Simulation summary

At the DFT-LDA level, zirconium trisulfide (ZrS3) [Cmcm] (4.5 GPa) shows a calculated minimum vertical band gap of 0.593 eV. As measured, ZrS3 (ZrSe3 type, P21/m) at ambient pressure has a smallest direct gap of 2.57 eV (single crystal, E perpendicular to b, optical absorption). According to evGW@r²SCAN, Ge4Se3Te [Pm] (+0.8% uniaxial strain along [010]) has a calculated minimum vertical band gap of 1.206 eV. At the M05 level, orthorhombic barium metasilicate ((100) biaxial strain, ε = -1.2%) shows a calculated minimum vertical band gap of 7.798 eV. At the r²SCAN+SOC level, Cd2SeTe [P3m1] shows a calculated minimum vertical band gap of 0.408 eV. At the GW (G0W0 from HSE06) level, Be4Hg2Se3Te3 [P3m1] shows a calculated minimum vertical band gap of 0.893 eV. According to MGGAC, Cd2Ba2AsSbF2 [P4mm] has a calculated minimum vertical band gap of 1.417 eV. At the GLLB-SC level, GaNaTe2 [P-4m2] ((001) biaxial strain, ε = -1%) shows a calculated minimum vertical band gap of 1.269 eV. At the EV93 level, Sc2Sr3O6 [I4/mmm] ([100]–[001] shear strain: +6.75%) shows a calculated minimum vertical band gap of 3.113 eV.